First-principles data

Formula & Space group & System & Theory & Result \\
\hline
Hf3Te2 & P-3m1 & - & optB86b-vdW & theoretical density 10.46 g cm⁻³; energy above the convex hull of competing phases 376 meV per atom; D(E$_F$) 1.09 per eV per atom \\
hexagonal FeWN$_2$ (iron tungsten nitride) & No. 194 & (0001) facet & r2SCAN & r2SCAN-calculated energy of nondissociative adsorption of H$_2$ -0.57 eV \\
Y3AsTe2 & I4/mmm & - & r2SCAN & bulk elastic modulus 67 GPa \\
CaFe2O4-type Rh$_2$NaO$_4$ & - & - & r2SCAN & heat of formation -1.21 eV atom⁻¹ \\